Computed values

crystal & space group & case & theory & remark & result \\
\hline
the gas-phase abstraction NiCl2 + H → NiCl + HCl & - & - & r2SCAN-D4//ωB97X-D3(BJ) & the same calculation in ωB97M-V missed its lab check on transition metals' reaction enthalpies & reaction enthalpy at 298 K -24.6 kJ/mol \\
Au & Fm$\bar{3}$m & interstitial H ($\mathrm{H_{i}}$) diffusion, 1 × 10⁵ Pa H$_{2}$, excl. tunneling, ideal dilute solution assumed with no compound forming & r2SCAN+rVV10 + harmonic transition-state theory on rescaled r2SCAN geometries and vibrations & the same calculation in r2SCAN missed its lab check on activation energies & log10 of the permeability in atoms/(m s) (100 °C) 6.1; log10 of the permeability in atoms/(m s) (400 °C) 12.0; log10 of the permeability in atoms/(m s) (800 °C) 14.9 \\
aqueous cleavage of the Ga-O bond of Ga(OH)2(H2O)-OZn(OH)(H2O)2 (a cluster model of an oxide of In, Ga, Zn or Sn, such as IGZO or ITO) by oxalic acid & - & 3 additional explicit H₂O, etchant at 1 mol L⁻¹, path starting with binding of the new group at the metal center & B3LYP-D4/C-PCM & this method missed its lab check; rough, as its top isn't a saddle; the metal has fewer neighbors than in many solids, so may react far more easily than its film; the metal may hold too few waters; ωB97M-V's barriers on metals are below measured ones; forms with a further bridge, which can be much lower, were left out & Gibbs energy rise at 25 °C (between the two points that set ωB97M-V's barrier) 38.5 kJ/mol \\
gas-phase dissociation SnH2(OH2)⁺ (in loosely held pieces) → SnH(OH2)⁺ + H & - & - & ωB97M-V//ωB97X-D3(BJ) & not checked against measurements & dissociation energy at 0 K 1.83 eV \\
magnesium–iridium neutral-atom pair in isolation & - & most stable electronic state found, E = 0 for the dissociated atoms & scalar-relativistic MP2 & not checked against measurements; lacks spin-orbit coupling, which matters here & interaction energy (1.5 Å apart) 11.51 eV; interaction energy (1.6 Å apart) 7.162 eV; interaction energy (2 Å apart) 0.273 eV; interaction energy (2.2 Å apart) -0.982 eV \\
tetragonal BaTiO$_{3}$ & - & interstitial F atom, under the most favourable growth conditions for the dopant, Δμ_F = -3.38 eV relative to the elemental phase & r2SCAN with HSE06 band edges & the perfect host is probably unstable at 0 K; a lower state may be missing; not checked against measurements & formation energy with Fermi level at valence band top (charge +1) 1.11 eV; formation energy with Fermi level at valence band top (charge 0) 4.07 eV; formation energy with Fermi level at valence band top (charge -1) 5.82 eV; formation energy with Fermi level in mid gap 2.76 eV \\
anatase TiO$_{2}$ supercell of 8 formula units with 2 In and 1 W substituting for Ti & - & stress-free P1 cell, most stable atomic arrangement found, axes from the ideal anatase lattice (a ≤ b), evaluated for a single domain at 0 K with strain clamped & DFT (LDA) & the same calculation in r2SCAN+rVV10 missed its lab check; the cell is polar, so this may be a frozen ferroelectric's response & permittivity between fields of ±1 MV/cm (along b) 53.6; polarization induced by 1 MV/cm (along b, in the stiffer sense) 4.17 μC/cm²; energy density stored at 1 MV/cm (along b, in the stiffer sense) 1.92 J/cm³; polarization induced by 1 MV/cm (along b, in the softer sense) 5.13 μC/cm²; energy density stored at 1 MV/cm (along b, in the softer sense) 2.44 J/cm³ \\
gas-phase reaction AlH2(NH2) → AlH2 + NH2 & - & - & PBE0-D3(BJ) & - & Al-N distance to the leaving ligand in the reactant 1.766 Å; total Wiberg-Mayer bond order to the leaving ligand 1.02; relaxed force constant of the bond that breaks 396 N/m; Bader charge on the leaving ligand in the reactant -0.80 e; electronic dissociation energy to unrelaxed fragments 461 kJ/mol \\